Calculated properties

We ran DD-PBE0 on HSE06 geometries on B on Ge's site in alpha-quartz GeO2 (P3121) (charge 0, spin 1/2, about C1 symmetry, nucleus: Ge with 4 O at 1.73 to 1.78 Å, 1.78 Å from the atom with the most spin) (remark: the sign means little, as η is near 1) and found that its germanium-73 quadrupole coupling constant (QCC) is 7.52 MHz.